First-principles data

PET-OMat-S (machine-learned potential) gives monoclinic CsRbPdSe2 (C2/m, no. 12) (C2/m order with 36% unlike pairs) an energy relative to the C2/m order with 71% unlike pairs of -3.063 meV/atom.